Crystal, Symmetry, System, Theory, Remark, Result
AsGaMg, "C2, No. 5", "(001) facet, 15.0 Å thick", rVV10, "doubtful: the cells may differ in a second way, such as a distortion that only some of them made, so their differences needn't come from the stated change", surface energy 0.43 J/m²
CaO₈Zn₇, "P3m1, No. 156", "S incorporated on the O sublattice (site 1 of 4), S doping level: 6.25%", hybrid DFT (HSE06), -, lattice constant a 6.760 Å; lattice constant c 5.279 Å; mean distance from the doped site to its 4 nearest neighbours 2.342 Å; change in volume per atom 3.440 %
Ga₄Nb₂Ti, "I4/mmm, No. 139", "(101) facet, 12.6 Å thick", hybrid DFT (HSE06), -, density of states within about 0.2 eV of the Fermi level 0.374 states/eV per atom
Hf8Ni3Ge, P422, -, DFT (PBEsol), -, energy of formation -0.41 eV per atom
Hg₂S₃SeZn₂, "Pm, No. 6", "neutral S-site vacancy (site 1 of 3), 32-site supercell", M05, -, computed widest gap near the Fermi level 3.043 eV; computed gap between filled and empty levels 3.043 eV
Mo₆Ta₅W, "Immm, No. 71", "(001) facet, 13.5 Å thick", HISS, -, computed band gap 0.00 eV
Y2ZrIr3, P63/mmc, "(10-10) surface, 4.9 Å film", hybrid DFT (HSE06), -, work function 3.17 eV
Cd₃Pd₆Pt₂Zn, "I4mm, No. 107", -, DFT (r2SCAN), -, density of states within about 0.4 eV of the Fermi level 0.681 states/eV per atom; shear modulus (Hill average) 51.28 GPa; Young's modulus (Hill average) 139.0 GPa; Poisson's ratio (Hill average) 0.355; longitudinal speed of sound in a polycrystal 4.258 km/s; transverse speed of sound in a polycrystal 2.019 km/s
Mg2Hg2Se3S, Pm, -, PBEsol+D3, doubtful: it includes the strain energy of another functional's geometry, energy of mixing from MgHgSe2 and MgHgS2 in the Pmn21 structure 13.88 meV/atom
AuCu8, I4/mmm, "(101) surface, 9.9 Å film", DFT (PBEsol), -, work function 4.60 eV
Bi₅Cu₂O₁₂, "C2/m, No. 12", "neutral Bi-site vacancy (site 2 of 3), 38-site supercell", DFT (r2SCAN), -, spin polarisation near the Fermi level -7.20 %
BPd₂, "Pnnm, No. 58", "(010) facet, 12.7 Å thick", optB88-vdW, -, density of states within about 0.2 eV of the Fermi level 0.312 states/eV per atom